Simulation summary

Si$_{2}$SO$_{3}$ in C2, No. 5, ordered C2 structure with 38% unlike-atom pairs by LDA (remark: doubtful: it includes the strain energy of another functional's geometry) -> total energy with respect to the C2 configuration with 54% unlike-atom pairs -21.28 meV atom⁻¹